DFT results

Calculations on Sc2Ag2AlGa (Amm2) with optPBE-vdW yield a N(E) within ~0.4 eV of E_F of 0.691 states/eV per atom.

With r2SCAN, we obtain for Au3Co2NiO6 (C2/m) (remark: not the ground state) a N(E) within ~0.4 eV of E_F of 0.356 states/eV per atom, a near-E_F spin polarization of 34.23 %, a highest Gamma-point phonon wavenumber of the calculated cell of 650.1 cm⁻¹ and a maximum local spin moment of 1.425 Bohr magnetons.

With PBEsol, we obtain for Hf4Ta2Nb2Si3Ge (C2) (remark: doubtful: it relaxed to a cell whose proportions differ from the given one's by over 8%) a N(E) within ~0.4 eV of E_F of 0.485 states/eV per atom, a highest Gamma-point phonon wavenumber of the calculated cell of 369.1 cm⁻¹ and a ΔE_mix vs. Immm Hf2TaNbGe2 and Immm Hf2TaNbSi2 of -0.278 meV per atom.

Calculations on ordered PtAl0.75Ga0.25 (Im-3m) with HSE06 yield a N(E) within ~0.4 eV of E_F of 0.274 states/eV per atom and a highest Gamma-point phonon wavenumber of the calculated cell of 267.0 cm⁻¹.